Calculated properties

palladium (Pd), ε_biax = -3% in the (001) plane, all other strains zero; GFN1-xTB (tight binding); energy difference ΔE with respect to the unstrained lattice 27.04 meV per atom; mean in-plane normal stress in the tension-positive convention -10.59 GPa
graphite (carbon) in P63/mmc, #194, [1-100]–[11-20] shear strain: +4.5%; rev-vdW-DF2; energy difference ΔE with respect to the unstrained lattice 22.84 meV per atom; stress in shear 19.29 GPa
2H-SiC in P63mc, +1.6% biaxial strain in the (0001) plane; GFN1-xTB (tight binding); energy difference ΔE with respect to the unstrained lattice 8.601 meV per atom; mean in-plane normal stress in the tension-positive convention 7.426 GPa
cubic antiperovskite Ca3NSb, ε_biax = -2% in the (111) plane; PBE+D4; energy difference ΔE with respect to the unstrained lattice 8.544 meV per atom; mean in-plane normal stress in the tension-positive convention -3.117 GPa
rock-salt PbSe in Fm-3m, +3.6% uniaxial strain along [001]; GFN1-xTB (tight binding); energy difference ΔE with respect to the unstrained lattice 26.61 meV per atom; applied uniaxial stress (σ > 0 for tension) 8.517 GPa
MgZnO2 in P-4m2, +0.8% biaxial strain in the (100) plane; PET-OMat-S+D3(BJ) (machine-learned potential); energy difference ΔE with respect to the unstrained lattice 1.032 meV per atom; mean in-plane normal stress in the tension-positive convention 1.717 GPa
zinc blende aluminum phosphide in F-43m, #216, ε_biax = +2.4% in the (001) plane; PBEsol+D3(BJ); energy difference ΔE with respect to the unstrained lattice 8.494 meV per atom; mean in-plane normal stress in the tension-positive convention 2.792 GPa
tetragonal germania, ε_biax = -1.2% in the (001) plane; CHGNet 0.3.0 (machine-learned potential); energy difference ΔE with respect to the unstrained lattice 2.988 meV per atom; mean in-plane normal stress in the tension-positive convention -4.153 GPa
rock salt strontium oxide, ε_biax = +2.25% in the (001) plane; PET-OMAD-S (machine-learned potential); energy difference ΔE with respect to the unstrained lattice 9.590 meV per atom; mean in-plane normal stress in the tension-positive convention 3.839 GPa
trigonal GaAlP2 (gallium aluminum phosphide) in P3m1, #156, -1% uniaxial strain parallel to [0001]; PET-OMat-S (machine-learned potential); energy difference ΔE with respect to the unstrained lattice 1.098 meV per atom; applied uniaxial stress (σ > 0 for tension) -1.655 GPa
cristobalite-like boron phosphate, ε_biax = +0.5% in the (110) plane; DFT (r2SCAN); energy difference ΔE with respect to the unstrained lattice 0.112 meV per atom; mean in-plane normal stress in the tension-positive convention 0.926 GPa
indium nitride (InN), ε_biax = +4.5% in the (0001) plane, all other strains zero; GFN1-xTB (tight binding); energy difference ΔE with respect to the unstrained lattice 34.58 meV per atom; mean in-plane normal stress in the tension-positive convention 6.409 GPa
trigonal Al2GaP2As in P3m1, #156, ε_biax = +3% in the (0001) plane, all other strains zero; GFN1-xTB (tight binding); energy difference ΔE with respect to the unstrained lattice 17.98 meV per atom; mean in-plane normal stress in the tension-positive convention 4.171 GPa
rhombohedral GaBAs2 in R3m, #160, ε_biax = -2.25% in the (0001) plane, all other strains zero; revPBE; energy difference ΔE with respect to the unstrained lattice 12.23 meV per atom; mean in-plane normal stress in the tension-positive convention -4.722 GPa
tetragonal GaAlN2 (gallium aluminum nitride) in P4/mmm, #123, -1% uniaxial strain parallel to [001]; PET-OMat-S (machine-learned potential); energy difference ΔE with respect to the unstrained lattice 0.683 meV per atom; applied uniaxial stress (σ > 0 for tension) -2.503 GPa
MgO in Fm-3m, -1% biaxial strain in the (001) plane; PBE+D3(BJ); energy difference ΔE with respect to the unstrained lattice 2.178 meV per atom; mean in-plane normal stress in the tension-positive convention -3.732 GPa
MgGeN2 in P3m1, +0.75% biaxial strain in the (0001) plane; AM05; energy difference ΔE with respect to the unstrained lattice 1.163 meV per atom; mean in-plane normal stress in the tension-positive convention 2.017 GPa
rock salt lead telluride in Fm-3m, #225, ε_biax = +0.75% in the (001) plane; DFT (PBE); energy difference ΔE with respect to the unstrained lattice 1.201 meV per atom; mean in-plane normal stress in the tension-positive convention 0.790 GPa
Pb2SnS2Se in I4/mmm, +1.5% biaxial strain in the (001) plane, other dimensions held; DFT-LDA; energy difference ΔE with respect to the unstrained lattice 5.493 meV per atom; mean in-plane normal stress in the tension-positive convention 2.297 GPa
rhombohedral zinc silicon nitride (ZnSiN2) in R-3m, #166, ε_biax = +2% in the (11-20) plane, all other strains zero; DFT (PBEsol); energy difference ΔE with respect to the unstrained lattice 11.52 meV per atom; mean in-plane normal stress in the tension-positive convention 11.42 GPa
B2 cobalt aluminide in Pm-3m, #221, +2.25% strain along [110], no Poisson relaxation; SevenNet-l3i5 (machine-learned potential); energy difference ΔE with respect to the unstrained lattice 5.530 meV per atom; applied uniaxial stress (σ > 0 for tension) 6.579 GPa
alpha-MgH2 in P42/mnm, +2.25% shear strain between [001] and [100]; WC; energy difference ΔE with respect to the unstrained lattice 0.580 meV per atom; stress in shear 0.826 GPa
PtS in P42/mmc, -2% biaxial strain in the (001) plane; DFT (PBE); energy difference ΔE with respect to the unstrained lattice 7.593 meV per atom; mean in-plane normal stress in the tension-positive convention -3.128 GPa
cubic KTO (KTaO3) in Pm-3m, #221, -3% uniaxial strain parallel to [001]; PET-OMAD-S (machine-learned potential); energy difference ΔE with respect to the unstrained lattice 16.32 meV per atom; applied uniaxial stress (σ > 0 for tension) -14.45 GPa